Calculated properties

1. Tl2Ge2O7 (P21/c), carriers: electrons: HSE06 with spin-orbit coupling where it matters mean electron effective mass 0.23 electron masses